Q: What does HSE06 hybrid DFT give for a K dopant on an Al site in normal spinel MgAl$_2$O$_4$?
A: The shortest K–O separation, defect charge +2 is 2.26 Å, the off-center distance of the K dopant, charge state +2 is 0.23 Å, the shortest K–O separation, defect charge +1 is 2.25 Å, the off-center distance of the K dopant, charge state +1 is 0.22 Å, the shortest K–O separation, defect charge 0 is 2.25 Å and the off-center distance of the K dopant, charge state 0 is 0.19 Å.

Task: estimate the r2SCAN meta-GGA result for a K interstitial in ordered Hf$_{0.5}$Zr$_{0.5}$O$_2$ (P2$_1$, No. 4) (atomically ordered alloy) (remark: this charge state isn't settled).
Answer: shortest K–O separation, defect charge -1 2.27 Å, shortest K–O separation, defect charge -4 2.23 Å and shortest K–O separation, defect charge -5 2.23 Å

Task: estimate the r2SCAN meta-GGA result for K on Ga's site in alpha-Ga2O3 (R-3c) (remark: this charge state isn't settled).
Answer: shortest K–O separation, defect charge -2 2.23 Å and off-center distance of the K dopant, charge state -2 0.39 Å